Compound & Space group & Theory & Remark & Enthalpy of formation [eV atom⁻¹] \\
\hline
LiYAgP2 & Pmmm & PET-MAD-S 1.6 (machine-learned potential) & doubtful: it relaxed to a cell whose proportions differ from the given one's by over 8% & -0.79 \\